Simulation summary

monoclinic NiBi₂ (C2/m) (+0.8% uniaxial strain along [001]) was studied in PET-OMat-S (machine-learned potential), where its strain energy per atom equals 0.290 meV per atom and its longitudinal stress in uniaxial tension (+) or compression (−) equals 0.468 GPa. monoclinic Co₂Al₂Ge (C2/m) was studied in PET-OMat-S (machine-learned potential), where its Γ-point frequency of the computational cell's topmost phonon branch equals 371.8 cm^-1. SrHgF4 (P4/mmm) was studied in LDA, where its formation energy from the elements equals -2.87 eV per atom. monoclinic K₄Au₄Se₃S (Pm) was studied in HSE12 (remark: doubtful: it includes the strain energy of another functional's geometry), where its energy of mixing ΔE_mix (reference states: KAuS and KAuSe, both in space group Pnma) equals -0.333 meV per atom. Within r2SCAN+D3(BJ), tetragonal SrCdAgSn₂ (I4̄m2) is found to have a cell volume per atom of 26.2 Å3/atom. Na2Ga2OSe3 (C2) (-1% uniaxial strain along [010]) was studied in PBEsol, where its wavenumber of the lowest-lying optical phonon at the Brillouin zone centre (negative if imaginary) equals 59.94 cm^-1, its ε∞ (isotropic average) equals 5.320 and its orientationally averaged refractive index in the long-wavelength limit equals 2.307. orthorhombic MgZnO₂ (Cmmm) was studied in WC, where its cell volume per atom equals 12.5 Å3/atom. trigonal RbKAu₂Se₂ (P3̄m1) was studied in PBEsol, where its bulk modulus K equals 37 GPa. orthorhombic ReNbB₂ (Amm2) was studied in r²SCAN, where its density equals 11.80 g/cc, its mean NN distance equals 2.093 Å, its a-axis length equals 3.093 Å, its unit cell dimension b equals 3.200 Å, its c equals 8.551 Å and its mean bond length between the Nb site and its 6 nearest neighbours equals 2.356 Å. rhombohedral Pb₂MgSn₂S₅ (R3̄m) was studied in r²SCAN (remark: without LO-TO splitting), where its top zone-centre optical mode equals 279 cm^-1. Within r2SCAN+rVV10, AcCuSO6 (P312) is found to have an electron effective mass m* of 1.80 mₑ. SrAuZnGa (R3m) was studied in BEEF-vdW, where its computed E_gap equals 0.00 eV. tetragonal TiCoSi (P4/nmm) (at 5 GPa) was studied in BEEF-vdW, where its N(E) within ~0.2 eV of EF equals 0.831 states/eV per atom. tetragonal Ti₂InGa (P4/mmm) was studied in HISS, where its computed E_gap equals 0.00 eV. Cs2NaTaTe2Se2 (C2) was studied in PBEsol, where its ε∞ (isotropic average) equals 4.934 and its orientationally averaged refractive index in the long-wavelength limit equals 2.221. tetragonal Ta₂Co (I4/mcm) (+1% biaxial strain in the (110) plane) was studied in PET-OMAD-S (machine-learned potential) (remark: without LO-TO splitting), where its top zone-centre optical mode equals 282 cm^-1.